Relaxed structures from a DFT study of these cases, among others:
- the reaction ZrBr2* + F* + HBr(g) → ZrBr3* + HF(g) at the added Zr atom (originally bonded to 6 F) on β-ZrF4(100) with one added ZrF4 unit
- the reaction ZrBr3* + F* → ZrFBr3(g) at the added Zr atom (originally bonded to 6 F) on β-ZrF4(100) with one added ZrF4 unit
- the reaction Zr* + 4 F* → ZrF4(g) at the added Zr atom (originally bonded to 6 F) on β-ZrF4(100) with one added ZrF4 unit
- the reaction Zr* + 4 F* + 3 HBr(g) → ZrFBr3(g) + 3 HF(g) at the added Zr atom (originally bonded to 6 F) on β-ZrF4(100) with one added ZrF4 unit
- the etch reaction ZrF4(s) + 3 HBr(g) → ZrFBr3(g) + 3 HF(g) of bulk ZrF4 (C2/c)
- the reaction ZrBr2* + F* + SiBr4(g) → ZrBr3* + SiFBr3(g) at the added Zr atom (originally bonded to 6 F) on β-ZrF4(100) with one added ZrF4 unit
- the reaction Zr* + 4 F* + 3 SiBr4(g) → ZrFBr3(g) + 3 SiFBr3(g) at the added Zr atom (originally bonded to 6 F) on β-ZrF4(100) with one added ZrF4 unit
- the added Zr atom (originally bonded to 6 F) carrying 2 Br (the surface has 2 F fewer) on β-ZrF4(100) with one added ZrF4 unit

They can include metastable forms and reference structures, such as a clean host or a free molecule. Learned potentials proposed many of the starting structures, and made any amorphous part.

A slab (Br3F129Zr33), relaxed in r2SCAN+rVV10 with the first 54 atoms held:
165
Lattice="12.5928 0 0 3.1541 12.1914 0 0 0 35" pbc="T T F"
F 8.293 0.229 6.013
F 3.203 1.425 6
F 3.574 6.325 6.014
F 11.076 7.521 6
F 10.513 4.226 6.604
F 6.764 6.041 6.618
F 5.794 10.322 6.604
F 14.638 12.137 6.617
F 1.495 4.386 6.896
F 9.369 10.482 6.896
F 5.878 0.895 7.079
F 13.751 6.991 7.079
F 4.005 3.724 7.285
F 11.879 9.819 7.285
Zr 4.113 1.719 7.613
Zr 2.83 5.574 7.57
Zr 11.987 7.815 7.613
Zr 10.704 11.67 7.57
F 10.845 2.102 8.087
F 6.126 8.197 8.088
F 8.74 5.354 8.188
F 4.021 11.45 8.188
F 11.486 5.972 8.32
F 6.767 12.068 8.32
F 4.787 5.819 8.4
F 12.66 11.915 8.4
Zr 11.532 0.152 8.48
Zr 10.416 4.125 8.471
Zr 6.812 6.248 8.48
Zr 5.697 10.221 8.471
F 7.436 0.999 9.049
F 2.662 2.151 9
F 2.717 7.094 9.049
F 10.536 8.247 9.001
F 0.376 1.393 9.327
F 5.309 2.244 9.284
F 8.855 3.015 9.265
F 12.305 3.808 9.312
F 6.688 4.335 9.289
F 8.249 7.488 9.327
F 13.182 8.34 9.285
F 4.135 9.111 9.265
F 7.586 9.904 9.312
F 14.561 10.431 9.289
F 2.225 4.56 9.396
F 10.1 10.656 9.396
F 10.72 0.757 10.428
Zr 7.088 2.545 10.386
Zr 1.327 2.974 10.4
F 10.132 5.055 10.414
F 6.001 6.853 10.428
Zr 2.369 8.641 10.386
Zr 9.201 9.069 10.4
F 5.413 11.15 10.414
F 14.061 7.061 11.439
F 11.015 9.436 11.42
F 6.195 0.975 11.454
F 1.841 1.192 11.456
F 8.641 1.628 11.482
F 3.096 3.357 11.49
F 5.617 3.497 11.548
F 8.037 4.032 11.463
F 9.712 7.302 11.454
F 3.925 7.739 11.512
F 3.319 10.139 11.477
F 8.674 10.733 11.544
F 12.291 2.454 11.565
F 13.407 4.637 11.556
F 7.552 8.556 11.553
F 13.512 9.581 11.562
Zr 9.384 5.39 12.329
F 7.491 6.173 12.311
F 12.229 0.096 12.354
Zr 10.611 1.468 12.361
F 10.305 3.487 12.364
Zr 5.892 7.558 12.375
F 5.582 9.59 12.412
Zr 4.67 11.483 12.352
F 5.085 5.701 12.808
F 11.389 5.689 12.772
F 6.676 11.8 12.773
F 13.003 11.784 12.767
F 10.597 11.338 12.998
Zr 12.158 9.925 13.122
F 4.62 1.792 13.18
Zr 4.296 3.809 13.169
F 2.68 5.177 13.193
Zr 13.391 5.993 13.184
F 12.453 7.896 13.196
Zr 8.693 12.09 13.171
F 2.22 7.432 13.863
F 10.44 9.03 13.867
F 1.5 0.616 13.987
F 9.286 1.803 13.958
F 2.625 2.798 13.992
F 6.25 3.635 14.038
F 13.056 4.018 14.034
F 8.653 4.332 13.997
F 9.361 6.727 13.954
F 7.147 7.9 14.037
F 8.367 10.212 14.048
F 6.901 1.229 14.053
F 11.795 1.841 14.085
F 4.639 7.94 14.054
F 14.019 9.766 14.123
F 3.899 10.402 14.077
Zr 0.972 2.304 15.129
Zr 7.845 2.762 15.124
F 4.157 4.468 15.118
F 12.846 6.246 15.116
Zr 8.899 8.402 15.11
Zr 3.055 8.799 15.124
F 11.917 10.829 15.066
F 4.877 0.233 15.155
F 10.737 7.648 15.853
F 9.607 3.159 16.123
F 3.498 6.947 16.111
F 0.214 0.682 16.226
F 8.275 0.952 16.211
F 2.654 1.412 16.237
F 1.898 3.807 16.249
F 13.977 8.225 16.211
F 7.304 9.196 16.167
F 6.118 2.308 16.299
F 9.741 9.979 16.281
F 7.466 4.398 16.363
F 15.098 10.394 16.438
F 12.148 3.073 16.483
F 8.34 6.93 16.464
F 4.672 9.163 16.481
Zr 3.327 5.113 17.045
Zr 11.215 11.235 16.984
Zr 4.547 1.198 17.061
F 5.394 5.497 17.09
Zr 12.352 7.253 17.167
F 12.108 9.429 17.158
F 11.45 5.429 17.33
F 6.897 11.467 17.305
F 6.303 0.01 17.418
F 4.05 3.181 17.45
F 14.054 5.941 17.363
F 13.168 11.829 17.47
Zr 7.273 5.753 17.941
Zr 6.14 9.666 17.891
Zr 15.2 11.817 17.898
Zr 10.707 3.475 17.982
F 6.244 7.588 17.998
F 4.534 11.21 18.047
F 9.15 4.876 18.215
F 10.508 7.785 18.308
F 11.803 1.525 18.471
F 9.339 2.28 18.591
F 8.081 9.435 18.613
F 4.456 1.119 18.938
F 3.501 5.361 18.898
F 13.017 7.671 18.88
F 6.633 4.621 19.292
F 8.206 6.925 19.447
F 14.852 10.946 19.525
F 11.568 3.965 19.585
Br 10.979 10.753 19.644
F 5.562 9.497 19.67
Zr 9.481 8.451 19.994
Br 10.949 7.092 21.445
Br 8.175 9.547 21.813

A slab (Br3F129Zr33), relaxed in r2SCAN+rVV10 with the first 54 atoms held:
165
Lattice="12.5928 0 0 3.1541 12.1914 0 0 0 35" pbc="T T F"
F 8.293 0.229 6.013
F 3.203 1.425 6
F 3.574 6.325 6.014
F 11.076 7.521 6
F 10.513 4.226 6.604
F 6.764 6.041 6.618
F 5.794 10.322 6.604
F 14.638 12.137 6.617
F 1.495 4.386 6.896
F 9.369 10.482 6.896
F 5.878 0.895 7.079
F 13.751 6.991 7.079
F 4.005 3.724 7.285
F 11.879 9.819 7.285
Zr 4.113 1.719 7.613
Zr 2.83 5.574 7.57
Zr 11.987 7.815 7.613
Zr 10.704 11.67 7.57
F 10.845 2.102 8.087
F 6.126 8.197 8.088
F 8.74 5.354 8.188
F 4.021 11.45 8.188
F 11.486 5.972 8.32
F 6.767 12.068 8.32
F 4.787 5.819 8.4
F 12.66 11.915 8.4
Zr 11.532 0.152 8.48
Zr 10.416 4.125 8.471
Zr 6.812 6.248 8.48
Zr 5.697 10.221 8.471
F 7.436 0.999 9.049
F 2.662 2.151 9
F 2.717 7.094 9.049
F 10.536 8.247 9.001
F 0.376 1.393 9.327
F 5.309 2.244 9.284
F 8.855 3.015 9.265
F 12.305 3.808 9.312
F 6.688 4.335 9.289
F 8.249 7.488 9.327
F 13.182 8.34 9.285
F 4.135 9.111 9.265
F 7.586 9.904 9.312
F 14.561 10.431 9.289
F 2.225 4.56 9.396
F 10.1 10.656 9.396
F 10.72 0.757 10.428
Zr 7.088 2.545 10.386
Zr 1.327 2.974 10.4
F 10.132 5.055 10.414
F 6.001 6.853 10.428
Zr 2.369 8.641 10.386
Zr 9.201 9.069 10.4
F 5.413 11.15 10.414
F 14.063 7.053 11.434
F 6.2 0.968 11.453
F 1.841 1.189 11.451
F 8.643 1.634 11.481
F 3.101 3.343 11.469
F 8.037 4.042 11.458
F 13.381 4.639 11.535
F 9.71 7.299 11.458
F 3.916 7.735 11.506
F 10.981 9.449 11.474
F 3.313 10.141 11.476
F 8.686 10.744 11.542
F 12.295 2.448 11.577
F 5.625 3.487 11.554
F 7.56 8.558 11.558
F 13.496 9.569 11.55
Zr 9.382 5.388 12.338
F 7.494 6.183 12.327
Zr 4.669 11.488 12.347
F 12.218 0.089 12.366
Zr 10.608 1.464 12.371
F 10.309 3.487 12.373
Zr 5.891 7.558 12.366
F 5.576 9.582 12.385
F 5.087 5.699 12.781
F 11.385 5.699 12.773
F 6.672 11.784 12.784
F 12.977 11.777 12.757
F 2.682 5.18 13.105
F 10.581 11.306 13.126
F 4.59 1.789 13.176
Zr 4.294 3.812 13.159
Zr 13.396 5.98 13.151
F 12.482 7.889 13.194
Zr 12.166 9.916 13.159
Zr 8.688 12.094 13.173
F 2.212 7.37 13.916
F 1.498 0.638 13.978
F 6.882 1.286 13.99
F 9.286 1.79 13.957
F 2.604 2.84 13.973
F 13.049 4.036 14.032
F 8.637 4.324 13.992
F 9.361 6.727 13.982
F 4.617 7.924 14.025
F 10.487 8.954 13.961
F 14.107 9.755 14.037
F 8.367 10.171 14.012
F 11.802 1.827 14.11
F 6.213 3.664 14.071
F 7.114 7.915 14.052
F 3.942 10.417 14.061
F 4.893 0.202 15.144
Zr 0.979 2.313 15.139
Zr 7.833 2.753 15.136
F 4.101 4.541 15.083
F 12.816 6.256 15.101
Zr 8.861 8.417 15.113
Zr 3.066 8.813 15.089
F 12.025 10.653 15.114
F 9.623 3.113 16.101
F 10.587 7.603 16.102
F 8.19 0.916 16.172
F 2.704 1.49 16.162
F 3.5 7.019 16.171
F 13.936 8.298 16.197
F 7.295 9.287 16.192
F 0.355 0.66 16.312
F 6.09 2.306 16.284
F 1.871 3.875 16.256
F 9.723 9.97 16.273
F 7.508 4.354 16.407
F 8.206 6.944 16.412
F 4.717 9.241 16.351
F 15.161 10.389 16.409
F 12.156 3.017 16.494
Zr 3.356 5.132 17.037
F 5.41 5.466 17.017
Zr 12.374 7.199 17.047
Zr 4.543 1.196 17.067
F 11.411 5.377 17.118
Zr 11.198 11.219 17.059
F 13.246 11.841 17.196
F 6.713 11.522 17.265
F 4.048 3.208 17.44
F 14.088 6.038 17.416
F 11.983 9.3 17.373
F 9.357 12.16 17.43
F 6.103 7.617 17.826
Zr 6.088 9.673 17.837
Zr 15.145 11.81 17.889
Zr 10.68 3.522 17.954
Zr 7.245 5.783 17.96
F 9.171 5.011 18.222
F 4.441 10.989 18.253
F 11.703 1.501 18.472
F 9.271 2.412 18.605
F 7.968 9.563 18.67
F 4.342 1.144 18.932
F 3.565 5.436 18.88
F 12.248 7.192 18.912
F 11.326 11.328 18.921
F 6.596 4.562 19.228
F 7.896 7.053 19.426
F 14.634 10.886 19.441
F 11.659 4.015 19.484
F 5.812 9.227 19.758
Zr 7.882 8.832 20.747
Br 10.31 8.535 21.08
Br 7.637 11.17 21.568
Br 6.762 7.471 22.487

A slab (Br3F129Zr33), relaxed in r2SCAN+rVV10 with the first 54 atoms held:
165
Lattice="12.5928 0 0 3.1541 12.1914 0 0 0 35" pbc="T T F"
F 8.293 0.229 6.013
F 3.203 1.425 6
F 3.574 6.325 6.014
F 11.076 7.521 6
F 10.513 4.226 6.604
F 6.764 6.041 6.618
F 5.794 10.322 6.604
F 14.638 12.137 6.617
F 1.495 4.386 6.896
F 9.369 10.482 6.896
F 5.878 0.895 7.079
F 13.751 6.991 7.079
F 4.005 3.724 7.285
F 11.879 9.819 7.285
Zr 4.113 1.719 7.613
Zr 2.83 5.574 7.57
Zr 11.987 7.815 7.613
Zr 10.704 11.67 7.57
F 10.845 2.102 8.087
F 6.126 8.197 8.088
F 8.74 5.354 8.188
F 4.021 11.45 8.188
F 11.486 5.972 8.32
F 6.767 12.068 8.32
F 4.787 5.819 8.4
F 12.66 11.915 8.4
Zr 11.532 0.152 8.48
Zr 10.416 4.125 8.471
Zr 6.812 6.248 8.48
Zr 5.697 10.221 8.471
F 7.436 0.999 9.049
F 2.662 2.151 9
F 2.717 7.094 9.049
F 10.536 8.247 9.001
F 0.376 1.393 9.327
F 5.309 2.244 9.284
F 8.855 3.015 9.265
F 12.305 3.808 9.312
F 6.688 4.335 9.289
F 8.249 7.488 9.327
F 13.182 8.34 9.285
F 4.135 9.111 9.265
F 7.586 9.904 9.312
F 14.561 10.431 9.289
F 2.225 4.56 9.396
F 10.1 10.656 9.396
F 10.72 0.757 10.428
Zr 7.088 2.545 10.386
Zr 1.327 2.974 10.4
F 10.132 5.055 10.414
F 6.001 6.853 10.428
Zr 2.369 8.641 10.386
Zr 9.201 9.069 10.4
F 5.413 11.15 10.414
F 14.067 7.052 11.43
F 11.009 9.428 11.427
F 6.188 0.984 11.463
F 1.845 1.193 11.457
F 8.639 1.624 11.483
F 3.1 3.363 11.485
F 5.612 3.496 11.543
F 8.037 4.027 11.465
F 9.712 7.301 11.453
F 3.926 7.74 11.511
F 3.321 10.139 11.478
F 8.667 10.741 11.531
F 12.294 2.452 11.566
F 13.413 4.631 11.569
F 7.552 8.556 11.555
F 13.515 9.582 11.565
Zr 9.385 5.39 12.328
F 7.493 6.17 12.301
F 12.23 0.096 12.354
Zr 10.611 1.468 12.36
F 10.305 3.483 12.354
Zr 5.892 7.558 12.373
F 5.585 9.594 12.416
Zr 4.672 11.484 12.352
F 5.087 5.701 12.817
F 11.39 5.682 12.775
F 6.677 11.806 12.78
F 13.004 11.783 12.761
F 10.593 11.329 12.975
Zr 12.156 9.927 13.122
F 4.623 1.791 13.216
Zr 4.297 3.805 13.166
F 2.684 5.188 13.215
Zr 13.392 6 13.186
F 12.447 7.893 13.16
Zr 8.695 12.084 13.175
F 2.213 7.46 13.842
F 10.476 9.028 13.922
F 1.495 0.607 13.995
F 9.296 1.8 13.961
F 2.594 2.802 13.954
F 6.269 3.629 14.016
F 8.669 4.335 13.995
F 9.365 6.738 13.951
F 7.141 7.878 14.034
F 8.371 10.182 14.009
F 6.917 1.213 14.058
F 11.803 1.846 14.086
F 13.047 4.047 14.065
F 4.641 7.952 14.052
F 3.885 10.401 14.077
F 13.986 9.765 14.151
Zr 0.976 2.308 15.13
Zr 7.85 2.762 15.122
F 4.169 4.415 15.121
F 12.833 6.3 15.118
Zr 8.883 8.396 15.115
Zr 3.057 8.798 15.126
F 11.896 10.898 15.05
F 4.914 0.196 15.169
F 10.676 7.626 15.921
F 3.492 6.905 16.043
F 9.616 3.168 16.117
F 7.258 9.206 16.122
F 8.29 0.969 16.238
F 2.691 1.421 16.204
F 14.03 8.217 16.245
F 9.713 10.005 16.246
F 0.243 0.697 16.259
F 6.117 2.313 16.282
F 1.911 3.794 16.252
F 7.467 4.405 16.34
F 15.078 10.431 16.42
F 12.153 3.081 16.49
F 8.287 6.936 16.472
F 4.639 9.125 16.528
Zr 3.338 5.112 17.036
F 5.4 5.552 17.042
Zr 11.204 11.23 16.966
Zr 4.561 1.204 17.068
F 12.127 9.421 17.06
Zr 12.365 7.266 17.174
F 6.898 11.473 17.301
F 11.472 5.443 17.354
F 14.061 5.925 17.357
F 6.318 0.041 17.464
F 4.068 3.193 17.463
F 13.118 11.78 17.601
Zr 7.255 5.732 17.946
Zr 6.159 9.67 17.886
Zr 15.193 11.812 17.909
Zr 10.703 3.495 17.977
F 4.527 11.187 18.044
F 6.281 7.592 18.051
F 9.159 4.933 18.169
F 10.585 7.834 18.399
F 11.754 1.52 18.462
F 8.148 9.424 18.489
F 9.308 2.344 18.598
F 13.108 7.72 18.844
F 4.414 1.131 18.94
F 3.543 5.411 18.881
F 10.766 10.524 18.861
F 6.598 4.401 19.098
F 11.551 3.972 19.592
F 14.91 10.953 19.552
F 5.7 9.567 19.703
Zr 9.73 8.983 19.932
Br 8.166 6.855 20.36
Br 8.569 10.688 21.34
Br 11.449 8.334 21.58
